We ran revPBE on AuCu2 [P-3m1, no. 164] and found that its lowest ω_opt(Γ) (< 0 if imaginary) is 60.65 cm⁻¹. When CoAgP4 [P21/c, no. 14] is calculated with SevenNet-l3i5 (machine-learned potential), the lowest ω_opt(Γ) (< 0 if imaginary) is 41.85 cm⁻¹. When cubic PbHfO3 is calculated with DFT-PBE, the lowest ω_opt(Γ) (< 0 if imaginary) is -103.8 cm⁻¹, the orientationally averaged electronic relative permittivity ε_r,∞ is 6.564, the static refractive index n(0) averaged over directions is 2.562 and the Δn (n_e − n_o) is 0.000. We ran DFT-PBE on Mg2SSe [P3m1] and found that its lowest ω_opt(Γ) (< 0 if imaginary) is 45.25 cm⁻¹. We ran MACE-MPA-0 (machine-learned potential) on HfCoNi2Si4 [Pm, no. 6] and found that its lowest ω_opt(Γ) (< 0 if imaginary) is 65.05 cm⁻¹. When ordered Cd0.25Hg0.75Te [P-4m2, no. 115] is calculated with PET-OMat-S (machine-learned potential), the lowest ω_opt(Γ) (< 0 if imaginary) is 25.79 cm⁻¹. When NbN [P63/mmc, no. 194] (on the lattice of HfN) is calculated with DFT-PBE, the lowest ω_opt(Γ) (< 0 if imaginary) is 108.6 cm⁻¹. We ran PET-OMAD-S (machine-learned potential) on HfMoN2 [P-6m2, no. 187] and found that its lowest ω_opt(Γ) (< 0 if imaginary) is 122.2 cm⁻¹. When LaLuSc2O6 [I-42m, no. 121] is calculated with MACE-MPA-0 (machine-learned potential), the lowest ω_opt(Γ) (< 0 if imaginary) is -217.2 cm⁻¹. We ran SevenNet-0 (machine-learned potential) on Al2O2Se [I4/mmm, no. 139] and found that its lowest ω_opt(Γ) (< 0 if imaginary) is -136.3 cm⁻¹. When SnTiSe4 [I-4, no. 82] is calculated with MACE-MPA-0 (machine-learned potential), the lowest ω_opt(Γ) (< 0 if imaginary) is 26.42 cm⁻¹. We ran DFT-PBEsol on Zn2STe [R3m] (-1.6% biaxial strain in the (0001) plane) and found that its lowest ω_opt(Γ) (< 0 if imaginary) is 50.91 cm⁻¹.